MACE-MPA-0 (machine-learned potential) predicts that Li$_2$TlPO$_4$ (No. 121) has a Hill-averaged shear modulus G$_H$ of 11.48 GPa, an E$_{VRH}$ of 32.14 GPa, a stiffness matrix element C11 of 79.80 GPa, a stiffness matrix element C12 of 59.39 GPa, a stiffness matrix element C13 of 32.74 GPa and a stiffness matrix element C33 of 77.22 GPa.

MACE-MPA-0 (machine-learned potential) predicts that Cs$_4$Cd$_2$SeS$_3$ (No. 8) has a Hill-averaged shear modulus G$_H$ of 6.33 GPa, an E$_{VRH}$ of 17.11 GPa, a maximum zone-centre phonon frequency ω$_{max}$ of the modelled cell of 245.4 cm-1, a ΔE$_{mix}$ vs. Ibam Cs$_2$CdS$_2$ and Ibam Cs$_2$CdSe$_2$ of -1.115 meV atom⁻¹, an isotropic Poisson ratio (VRH) of 0.352 and a polycrystalline P-wave velocity of 2.573 km s⁻¹.

SevenNet-0 (machine-learned potential) gives Ca$_6$MgCd$_3$In$_2$ (No. 107) a Hill-averaged shear modulus G$_H$ of 11.27 GPa, an E$_{VRH}$ of 30.09 GPa, a stiffness matrix element C11 of 47.77 GPa, a stiffness matrix element C12 of 18.04 GPa, a stiffness matrix element C13 of 25.12 GPa and a stiffness matrix element C33 of 40.26 GPa.

PET-MAD-S 1.6+D3(BJ) (machine-learned potential) predicts that Sn$_2$GeSiO$_8$ (No. 65) has a Hill-averaged shear modulus G$_H$ of 128.9 GPa, an E$_{VRH}$ of 328.4 GPa, an isotropic Poisson ratio (VRH) of 0.274, a polycrystalline P-wave velocity of 8.091 km s⁻¹, a polycrystalline transverse sound velocity of 4.514 km s⁻¹ and a Θ$_D$ (elastic) of 690.0 K.

PET-MAD-S 1.6 (machine-learned potential) predicts that ordered Hf$_{0.5}$Ti$_{0.5}$Zn (No. 99) has a Hill-averaged shear modulus G$_H$ of 52.22 GPa, an E$_{VRH}$ of 132.5 GPa, a stiffness matrix element C11 of 154.2 GPa, a stiffness matrix element C12 of 51.23 GPa, a stiffness matrix element C13 of 77.32 GPa and a stiffness matrix element C33 of 138.8 GPa.

MACE-MPA-0 (machine-learned potential) gives Zr$_4$Cr (No. 166) a Hill-averaged shear modulus G$_H$ of 26.64 GPa, an E$_{VRH}$ of 72.83 GPa, a stiffness matrix element C11 of 127.9 GPa, a stiffness matrix element C12 of 81.44 GPa, a stiffness matrix element C13 of 66.16 GPa and a stiffness matrix element C33 of 137.6 GPa.

DFT-PBEsol predicts that ordered InP$_{0.6}$As$_{0.4}$ (No. 5) has a Hill-averaged shear modulus G$_H$ of 29.93 GPa, an E$_{VRH}$ of 77.39 GPa, an isotropic Poisson ratio (VRH) of 0.293, a Vickers hardness H$_V$ from an empirical formula of 4.520 GPa and a polycrystalline P-wave velocity of 4.463 km s⁻¹.

PET-OMat-S (machine-learned potential) gives Ge$_3$C (No. 160) a Hill-averaged shear modulus G$_H$ of 46.86 GPa, an E$_{VRH}$ of 118.0 GPa, a stiffness matrix element C11 of 130.7 GPa, a stiffness matrix element C12 of 43.88 GPa, a stiffness matrix element C13 of 53.90 GPa and a stiffness matrix element C33 of 181.3 GPa.

PET-OMAD-S (machine-learned potential) gives ordered SrBr$_{0.5}$Cl$_{1.5}$ (No. 115) a Hill-averaged shear modulus G$_H$ of 12.20 GPa, an E$_{VRH}$ of 32.84 GPa, a maximum zone-centre phonon frequency ω$_{max}$ of the modelled cell of 183.7 cm-1, a ΔE$_{mix}$ vs. Fm$\bar{3}$m SrCl$_2$ and Fm$\bar{3}$m SrBr$_2$ of 10.88 meV atom⁻¹, an isotropic Poisson ratio (VRH) of 0.345 and a polycrystalline P-wave velocity of 3.852 km s⁻¹.

MACE-MPA-0 (machine-learned potential) gives ordered SrTe$_{0.25}$Se$_{0.75}$ (No. 47) a Hill-averaged shear modulus G$_H$ of 25.40 GPa, an E$_{VRH}$ of 62.30 GPa, an isotropic Poisson ratio (VRH) of 0.227, a polycrystalline P-wave velocity of 3.991 km s⁻¹, a polycrystalline transverse sound velocity of 2.373 km s⁻¹ and a Θ$_D$ (elastic) of 244.1 K.

PET-OMat-S (machine-learned potential) predicts that V2Ni4AlGa5 (I4/mmm) has a Hill-averaged shear modulus G$_H$ of 55.83 GPa, an E$_{VRH}$ of 148.8 GPa, a maximum zone-centre phonon frequency ω$_{max}$ of the modelled cell of 318.2 cm-1, a ΔE$_{mix}$ vs. P4/mmm VNi$_2$Al$_3$ and P4/mmm VNi$_2$Ga$_3$ of -17.03 meV atom⁻¹, an isotropic Poisson ratio (VRH) of 0.333 and a polycrystalline P-wave velocity of 5.398 km s⁻¹.

PET-OMat-S (machine-learned potential) gives GaSeS (No. 53) a Hill-averaged shear modulus G$_H$ of 14.81 GPa, an E$_{VRH}$ of 36.86 GPa, an isotropic Poisson ratio (VRH) of 0.245, a polycrystalline P-wave velocity of 3.319 km s⁻¹, a polycrystalline transverse sound velocity of 1.930 km s⁻¹ and a Θ$_D$ (elastic) of 217.5 K.

PET-OMat-S (machine-learned potential) gives MgHfZrAg (No. 99) a Hill-averaged shear modulus G$_H$ of 37.54 GPa, an E$_{VRH}$ of 96.12 GPa, a stiffness matrix element C11 of 131.2 GPa, a stiffness matrix element C12 of 33.53 GPa, a stiffness matrix element C13 of 56.95 GPa and a stiffness matrix element C33 of 99.05 GPa.

PET-OMat-S (machine-learned potential) predicts that K$_2$VCl$_3$F (No. 71) (remark: not the ground state) has a Hill-averaged shear modulus G$_H$ of 14.53 GPa, an E$_{VRH}$ of 37.04 GPa, an isotropic Poisson ratio (VRH) of 0.275, a polycrystalline P-wave velocity of 4.382 km s⁻¹, a polycrystalline transverse sound velocity of 2.442 km s⁻¹ and a Θ$_D$ (elastic) of 277.7 K.

PET-OMAD-S (machine-learned potential) predicts that Sr$_4$H$_5$F$_3$ (No. 215) has a Hill-averaged shear modulus G$_H$ of 25.19 GPa, an E$_{VRH}$ of 64.27 GPa, a maximum zone-centre phonon frequency ω$_{max}$ of the modelled cell of 921.0 cm-1, a ΔE$_{mix}$ vs. Fm$\bar{3}$m SrF$_2$ and Fm$\bar{3}$m SrH$_2$ of 8.787 meV atom⁻¹, an isotropic Poisson ratio (VRH) of 0.276 and a polycrystalline P-wave velocity of 4.779 km s⁻¹.

DFT-PBEsol gives ordered Ga$_{0.5}$In$_{0.5}$S (No. 160) a Hill-averaged shear modulus G$_H$ of 28.93 GPa, an E$_{VRH}$ of 74.40 GPa, a stiffness matrix element C11 of 103.2 GPa, a stiffness matrix element C12 of 43.14 GPa, a stiffness matrix element C13 of 35.07 GPa and a stiffness matrix element C33 of 90.55 GPa.

DFT-PBEsol gives CsInS$_2$ (No. 119) a Hill-averaged shear modulus G$_H$ of 18.99 GPa, an E$_{VRH}$ of 48.19 GPa, a stiffness matrix element C11 of 76.60 GPa, a stiffness matrix element C12 of 8.41 GPa and a stiffness matrix element C13 of 21.72 GPa.

SevenNet-l3i5 (machine-learned potential) predicts that BaPbCdO2Cl2 (Cm) has a Hill-averaged shear modulus G$_H$ of 12.94 GPa, an E$_{VRH}$ of 33.98 GPa, an isotropic Poisson ratio (VRH) of 0.313, a polycrystalline P-wave velocity of 2.949 km s⁻¹, a polycrystalline transverse sound velocity of 1.539 km s⁻¹ and a Θ$_D$ (elastic) of 177.0 K.

PET-OMat-S (machine-learned potential) predicts that Ti3Cu2Zn (P4/mmm) has a Hill-averaged shear modulus G$_H$ of 42.04 GPa, an E$_{VRH}$ of 112.5 GPa, a stiffness matrix element C11 of 142.9 GPa, a stiffness matrix element C12 of 103.0 GPa, a stiffness matrix element C13 of 104.2 GPa and a stiffness matrix element C33 of 137.3 GPa.

SevenNet-l3i5 (machine-learned potential) gives SrGeSeO6 (P312) a Hill-averaged shear modulus G$_H$ of 49.52 GPa, an E$_{VRH}$ of 128.0 GPa, a stiffness matrix element C11 of 225.1 GPa, a stiffness matrix element C12 of 95.07 GPa, a stiffness matrix element C13 of 48.83 GPa and a stiffness matrix element C33 of 134.9 GPa.

PET-OMAD-S (machine-learned potential) gives Mg2CuGaS4 (I-42m) a Hill-averaged shear modulus G$_H$ of 24.07 GPa, an E$_{VRH}$ of 64.56 GPa, a stiffness matrix element C11 of 86.21 GPa, a stiffness matrix element C12 of 58.13 GPa, a stiffness matrix element C13 of 57.80 GPa and a stiffness matrix element C33 of 90.93 GPa.

PET-MAD-S 1.6 (machine-learned potential) predicts that Zr$_2$MoPd (No. 123) has a Hill-averaged shear modulus G$_H$ of 39.04 GPa, an E$_{VRH}$ of 105.7 GPa, a stiffness matrix element C11 of 173.0 GPa, a stiffness matrix element C12 of 107.2 GPa, a stiffness matrix element C13 of 82.51 GPa and a stiffness matrix element C33 of 187.2 GPa.

PET-OMAD-S (machine-learned potential) predicts that Ni$_3$PdSi$_8$ (No. 221) has a Hill-averaged shear modulus G$_H$ of 32.78 GPa, an E$_{VRH}$ of 91.34 GPa, a maximum zone-centre phonon frequency ω$_{max}$ of the modelled cell of 392.2 cm-1, a ΔE$_{mix}$ vs. Fm$\bar{3}$m NiSi$_2$ and Fm$\bar{3}$m PdSi$_2$ of 14.22 meV atom⁻¹, an isotropic Poisson ratio (VRH) of 0.393 and a polycrystalline P-wave velocity of 6.050 km s⁻¹.

PET-OMat-S (machine-learned potential) predicts that In5Al2P7 (R3m) has a Hill-averaged shear modulus G$_H$ of 34.61 GPa, an E$_{VRH}$ of 88.06 GPa, a stiffness matrix element C11 of 116.1 GPa, a stiffness matrix element C12 of 41.67 GPa, a stiffness matrix element C13 of 33.66 GPa and a stiffness matrix element C33 of 129.0 GPa.